Computed values

Calculations on the Mn-containing symmetric tilt CSL boundary Σ13 (320)[001] in fcc-Cu (substituting for Cu, 4.34 solute atoms per nm²) with r2SCAN + Landauer transport (remark: this method missed its lab check on pure metals' clean boundaries; what a magnetic solute adds depends strongly on the functional; may not be converged) yield a specific resistance of the spin-up channel of 0.260 fΩ m² and a specific resistance, ↓ spin channel only of 0.650 fΩ m².

Calculations on Ru-site Mn in the Σ5 (310)/[001] symmetric tilt GB of RuAl with the CsCl structure (1.18 solute atoms per nm²) with PBEsol + Landauer transport (remark: the same calculation in r2SCAN missed its lab check on pure metals' clean boundaries; what a magnetic solute adds depends strongly on the functional; may not be converged) yield a specific resistance of the spin-up channel of 4.25 fΩ m² and a specific resistance, ↓ spin channel only of 4.21 fΩ m².

Calculations on Mn at the Σ3 (112)[1-10] symmetric tilt grain boundary (coherent twin) in bcc Mo (substituting for Mo, 8.22 solute atoms per nm²) with LDA + Landauer transport (remark: the same calculation in r2SCAN missed its lab check on pure metals' clean boundaries; the solute changed the boundary's structure; the functionals differ widely on the added resistance; what a magnetic solute adds depends strongly on the functional; may not be converged) yield a specific resistance of the spin-up channel of 1.47 fΩ m² and a specific resistance, ↓ spin channel only of 1.48 fΩ m².

Calculations on the fcc Rh(111)/F/fcc Rh(111) junction with 3.6 F atoms per nm² (listed from the bottom up, close-packed rows parallel, the two leads aligned) with r2SCAN + Landauer transport (remark: this method missed its lab check on sharp joins of pure metals; an idealized interface; it has moments that may be an artifact) yield a specific resistance of the spin-up channel of 0.332 fΩ m² and a specific resistance, ↓ spin channel only of 0.345 fΩ m².